Mg3Y3Ag2Zn (P31m), neutral Zn-on-Ag antisite, 27-atom cell
functional: HSE
average DOS within approximately ±0.4 eV of the Fermi level: 0.594 states/eV per atom

Hf$_2$V$_2$C$_3$N (No. 47), neutral H in an interstitial position, 32 atoms/cell
functional: rev-vdW-DF2
average DOS within approximately ±0.4 eV of the Fermi level: 0.483 states/eV per atom

Ca$_2$LaCu (No. 99)
functional: GGA-PBEsol
average DOS within approximately ±0.4 eV of the Fermi level: 1.143 states/eV per atom

BaPt$_4$In$_6$ (No. 187)
functional: r2SCAN+SOC
average DOS within approximately ±0.4 eV of the Fermi level: 0.345 states/eV per atom